According to HSE06, tin substituting for silicon (SnSi) in alpha-quartz SiO2 (charge -1, spin 1/2, about C1 symmetry, nucleus: O with 1 Si at 1.59 Å and 1 Sn at 2.03 Å, 2.03 Å from the atom with the most spin) (remark: a lower, rearranged state exists) has a local p-channel spin population (PAW-sphere projection) of 0.140 electrons.
At the HSE06 level, hafnium substituting for aluminum (HfAl) in sapphire (Al2O3) (charge 0, spin 1/2, about C3 symmetry, nucleus: O with 4 Al at 1.86 to 1.98 Å, 3.3 Å from the atom with the most spin, mean of 3 alike) shows a local p-channel spin population (PAW-sphere projection) of 0.007 electrons.
According to HSE06, a magnesium–vacancy defect pair (MgSi–VN) in beta-Si3N4 (charge -2, spin 1/2, on the N site with 3 Si at a mean 1.73 Å, about Cs symmetry, nucleus: N with 3 Si at 1.72 to 1.78 Å, 4.5 Å from the atom with the most spin) has a local p-channel spin population (PAW-sphere projection) of 0.049 electrons.